First-principles data

Crystal, Symmetry, Theory, Result
intermetallic Ca2PdIn3, P6_3/mmc, r2SCAN, colour CIELAB (L*) 80; colour CIELAB (a*) -2; colour CIELAB (b*) 3; colour CIELAB (C*) 3
KNaUBr6 (potassium sodium uranium bromide), P-31c, r2SCAN+U, formation energy -1.8 eV per atom